compound; space group; theory; result
La3Se4; I-43d; r2SCAN+rVV10; "imaginary part of the interband dielectric function at 3 eV 6.7; imaginary part of the interband dielectric function at 5 eV 11"
Mg2Pd8As; P4/mmm, No. 123; r2SCAN meta-GGA; "imaginary part of the interband dielectric function at 3 eV 11; imaginary part of the interband dielectric function at 5 eV 4.9"
Pd4CuAu4; I4/mmm, No. 139; r2SCAN meta-GGA; "imaginary part of the interband dielectric function at 0.5 eV 29; imaginary part of the interband dielectric function at 0.75 eV 28; imaginary part of the interband dielectric function at 1 eV 30; imaginary part of the interband dielectric function at 1.25 eV 27; imaginary part of the interband dielectric function at 1.5 eV 21; imaginary part of the interband dielectric function at 2 eV 15"
Ce3UO8; R-3m, No. 166; r2SCAN+U; "imaginary part of the interband dielectric function at 0.5 eV 1.2; imaginary part of the interband dielectric function at 0.75 eV 0.89; imaginary part of the interband dielectric function at 1 eV 0.39; imaginary part of the interband dielectric function at 1.25 eV 0.48; imaginary part of the interband dielectric function at 1.5 eV 0.39; imaginary part of the interband dielectric function at 2 eV 0.24"
SmIrSb; Pnma, No. 62; r2SCAN meta-GGA; "imaginary part of the interband dielectric function at 3 eV 13; imaginary part of the interband dielectric function at 5 eV 10"
V11Ir; Immm, No. 71; r2SCAN meta-GGA; "imaginary part of the interband dielectric function at 3 eV 23; imaginary part of the interband dielectric function at 5 eV 8.5"
Hf4CuSnC2; P-6m2, No. 187; r2SCAN meta-GGA; "imaginary part of the interband dielectric function at 0.5 eV 53; imaginary part of the interband dielectric function at 0.75 eV 41; imaginary part of the interband dielectric function at 1 eV 38; imaginary part of the interband dielectric function at 1.25 eV 33; imaginary part of the interband dielectric function at 1.5 eV 19; imaginary part of the interband dielectric function at 2 eV 14"
Mg2Zn2Al3; C2/m, No. 12; r2SCAN meta-GGA; "imaginary part of the interband dielectric function at 3 eV 10; imaginary part of the interband dielectric function at 5 eV 1.9"
MgMnNi2C; P4/mmm; r2SCAN meta-GGA; "imaginary part of the interband dielectric function at 0.5 eV 50; imaginary part of the interband dielectric function at 0.75 eV 25; imaginary part of the interband dielectric function at 1 eV 15; imaginary part of the interband dielectric function at 1.25 eV 18; imaginary part of the interband dielectric function at 1.5 eV 33; imaginary part of the interband dielectric function at 2 eV 21"
Ti2VC3; Immm, No. 71; r2SCAN meta-GGA; "imaginary part of the interband dielectric function at 0.5 eV 15; imaginary part of the interband dielectric function at 0.75 eV 21; imaginary part of the interband dielectric function at 1 eV 14; imaginary part of the interband dielectric function at 1.25 eV 11; imaginary part of the interband dielectric function at 1.5 eV 12; imaginary part of the interband dielectric function at 2 eV 18"
Sr2Mg2Zn15; R-3m, No. 166; r2SCAN meta-GGA; "imaginary part of the interband dielectric function at 3 eV 11; imaginary part of the interband dielectric function at 5 eV 3.2"
La8As3NTe4; R-3m; r2SCAN+rVV10; "imaginary part of the interband dielectric function at 0.5 eV 21; imaginary part of the interband dielectric function at 0.75 eV 13; imaginary part of the interband dielectric function at 1 eV 8.2; imaginary part of the interband dielectric function at 1.25 eV 5.7; imaginary part of the interband dielectric function at 1.5 eV 2.7; imaginary part of the interband dielectric function at 2 eV 2.6"
La2RuAgN; P4/mmm, No. 123; r2SCAN meta-GGA; "imaginary part of the interband dielectric function at 0.5 eV 48; imaginary part of the interband dielectric function at 0.75 eV 26; imaginary part of the interband dielectric function at 1 eV 24; imaginary part of the interband dielectric function at 1.25 eV 24; imaginary part of the interband dielectric function at 1.5 eV 20; imaginary part of the interband dielectric function at 2 eV 19"
SrCo2Ga9; P6/mmm, No. 191; r2SCAN meta-GGA; "imaginary part of the interband dielectric function at 3 eV 22; imaginary part of the interband dielectric function at 5 eV 8.7"
LaFeNi2; R-3m, No. 166; r2SCAN meta-GGA; "imaginary part of the interband dielectric function at 0.5 eV 62; imaginary part of the interband dielectric function at 0.75 eV 60; imaginary part of the interband dielectric function at 1 eV 45; imaginary part of the interband dielectric function at 1.25 eV 25; imaginary part of the interband dielectric function at 1.5 eV 22; imaginary part of the interband dielectric function at 2 eV 22"
LaPd2GeP; I4mm, No. 107; r2SCAN meta-GGA; "imaginary part of the interband dielectric function at 0.5 eV 17; imaginary part of the interband dielectric function at 0.75 eV 29; imaginary part of the interband dielectric function at 1 eV 22; imaginary part of the interband dielectric function at 1.25 eV 16; imaginary part of the interband dielectric function at 1.5 eV 14; imaginary part of the interband dielectric function at 2 eV 15"
Ta2CuZn; P4mm, No. 99; r2SCAN meta-GGA; "imaginary part of the interband dielectric function at 0.5 eV 54; imaginary part of the interband dielectric function at 0.75 eV 29; imaginary part of the interband dielectric function at 1 eV 37; imaginary part of the interband dielectric function at 1.25 eV 34; imaginary part of the interband dielectric function at 1.5 eV 22; imaginary part of the interband dielectric function at 2 eV 19"
InTa2Te4; Imm2, No. 44; r2SCAN+rVV10; "imaginary part of the interband dielectric function at 0.5 eV 5.2; imaginary part of the interband dielectric function at 0.75 eV 3.4; imaginary part of the interband dielectric function at 1 eV 3.2; imaginary part of the interband dielectric function at 1.25 eV 2.7; imaginary part of the interband dielectric function at 1.5 eV 8.1; imaginary part of the interband dielectric function at 2 eV 9.7"
BaPt2Si4; I4/mmm; r2SCAN meta-GGA; "imaginary part of the interband dielectric function at 3 eV 8.1; imaginary part of the interband dielectric function at 5 eV 6.8"
LaAu2; I4_1/amd, No. 141; r2SCAN meta-GGA; "imaginary part of the interband dielectric function at 3 eV 5.3; imaginary part of the interband dielectric function at 5 eV 8.7"
YZrRuIr; P4mm, No. 99; r2SCAN meta-GGA; "imaginary part of the interband dielectric function at 3 eV 14; imaginary part of the interband dielectric function at 5 eV 11"
Sr3In3Al2; C2/m; r2SCAN meta-GGA; "imaginary part of the interband dielectric function at 0.5 eV 67; imaginary part of the interband dielectric function at 0.75 eV 41; imaginary part of the interband dielectric function at 1 eV 34; imaginary part of the interband dielectric function at 1.25 eV 26; imaginary part of the interband dielectric function at 1.5 eV 19; imaginary part of the interband dielectric function at 2 eV 18"
ScMg3Rh4; R-3m, No. 166; r2SCAN meta-GGA; "imaginary part of the interband dielectric function at 3 eV 9.2; imaginary part of the interband dielectric function at 5 eV 7.5"
ordered MgIn1.5Ga0.5; Pmm2, No. 25; r2SCAN meta-GGA; "imaginary part of the interband dielectric function at 3 eV 7.0; imaginary part of the interband dielectric function at 5 eV 1.7"
Mg3Ni4As4; Immm, No. 71; r2SCAN meta-GGA; "imaginary part of the interband dielectric function at 3 eV 14; imaginary part of the interband dielectric function at 5 eV 10"
Ag2CuSn; F-43m, No. 216; r2SCAN meta-GGA; "imaginary part of the interband dielectric function at 3 eV 14; imaginary part of the interband dielectric function at 5 eV 4.6"
L12 FePt3; -; r2SCAN meta-GGA; "imaginary part of the interband dielectric function at 0.5 eV 32; imaginary part of the interband dielectric function at 0.75 eV 70; imaginary part of the interband dielectric function at 1 eV 81; imaginary part of the interband dielectric function at 1.25 eV 68; imaginary part of the interband dielectric function at 1.5 eV 67; imaginary part of the interband dielectric function at 2 eV 39"
YScCu2; P4/mmm, No. 123; r2SCAN meta-GGA; "imaginary part of the interband dielectric function at 3 eV 7.2; imaginary part of the interband dielectric function at 5 eV 8.5"
Pt4AuZn; P4/mmm, No. 123; r2SCAN meta-GGA; "imaginary part of the interband dielectric function at 0.5 eV 58; imaginary part of the interband dielectric function at 0.75 eV 47; imaginary part of the interband dielectric function at 1 eV 38; imaginary part of the interband dielectric function at 1.25 eV 32; imaginary part of the interband dielectric function at 1.5 eV 27; imaginary part of the interband dielectric function at 2 eV 19"
Hf2Ni2Al; Cmmm, No. 65; r2SCAN meta-GGA; "imaginary part of the interband dielectric function at 3 eV 15; imaginary part of the interband dielectric function at 5 eV 8.9"
Mg2Hf2Pt3; R-3m, No. 166; r2SCAN meta-GGA; "imaginary part of the interband dielectric function at 3 eV 6.5; imaginary part of the interband dielectric function at 5 eV 11"
ScHfSn4; Amm2, No. 38; r2SCAN meta-GGA; "imaginary part of the interband dielectric function at 3 eV 20; imaginary part of the interband dielectric function at 5 eV 10"